Calculated properties

[r2SCAN] Sr2Pt4Ga3Al (P-4m2, no. 115), -1% uniaxial strain along [001]: lattice parameter a = 4.261 Å, cell length c = 10.77 Å, density = 10.12 g/cc, mean distance to the closest neighbouring atom = 2.692 Å, minimum first-shell coordination distance d_min of Al = 2.548 Å, longest Al bond length in the first coordination shell = 2.548 Å